{"compound": "amorphous InGaZnO4 (cooled at 270 K/ps)", "system": "O atom (bonded to 1 In and 3 Ga; 3.80 Å from the defect) at interstitial H (charge +1; as a hydroxyl; nearest metals Ga at 2.3 Å, Ga at 2.5 Å, In at 3.2 Å, Ga at 3.4 Å and In at 3.5 Å)", "method": "HSE06 on r2SCAN geometries", "remark": "such values missed their lab check; a learned potential made the glass; includes a lasting rearrangement of the glass", "electric quadrupole coupling constant C_Q of the O-17 nucleus [MHz]": -3.45}